Simulation summary

monoclinic SiGe (space group Pm) ((001) in-plane biaxial strain of -1%) was studied in GFN1-xTB (tight binding), where its volume equals 22.8 A^3/atom.
hexagonal Al4Se3S (space group P-6m2) was studied in PBE+D3(BJ) (remark: doubtful), where its lattice parameter c equals 32.26 Å.
CdCl2-type cadmium bromide (space group R-3m) was studied in rev-vdW-DF2, where its G_H equals 9.78 GPa, its VRH-averaged elastic modulus E equals 25.27 GPa, its single-crystal elastic constant C11 equals 47.43 GPa, its single-crystal elastic constant C12 equals 17.72 GPa and its single-crystal elastic constant C13 equals 10.45 GPa.
Within DFT (PBE), tetragonal Ti4CoNiCu2 (space group P4mm) ((110) in-plane biaxial strain of +3.6%) is found to have a cell length a of 3.096 Å, a lattice parameter c of 12.21 Å, a ρ of 6.201 g/cm³, a nearest-neighbor distance averaged over all atoms of 2.531 Å, a minimum first-shell coordination distance d_min of Ni of 2.500 Å and a longest Ni bond length in the first coordination shell of 3.143 Å.